Task: estimate the DFT (r2SCAN) result for Sn substituting for Si at the (110) twin boundary in MnP-type NiSi (substituting for Si 1.0 Å from the boundary plane, one solute atom per 0.68 nm²) (remark: not checked against measurements).
Answer: impurity segregation energy with respect to a substitutional lattice site in bulk NiSi (negative if bound) 0.43 eV